Calculated properties

Crystal & Case & Theory & Upward displacement of the SiHCl after 13.68 fs [Å] & Upward displacement of the SiHCl after 26.87 fs [Å] & Upward displacement of the SiHCl after 44.47 fs [Å] & Upward displacement of the SiHCl after 75.27 fs [Å] & Upward displacement of the SiHCl after 138.68 fs [Å] & Upward displacement of the SiHCl after 217.17 fs [Å] \\
\hline
clean Si(100)-p(2×2) (buckled dimers) + 5.1 HCl/nm² & recoil ejection of SiHCl from the surface, COM kick to SiHCl along the outward normal, E$_{recoil}$ = 6.046 eV, 2 Si-Si bonds to slab, group's Si at depth 1.93 Å from topmost atom, A$_{cell}$ = 1.18 nm², T = 0 K, one run & r2SCAN molecular dynamics & 0.560 & 1.03 & 1.52 & 2.01 & 2.5 & 3 \\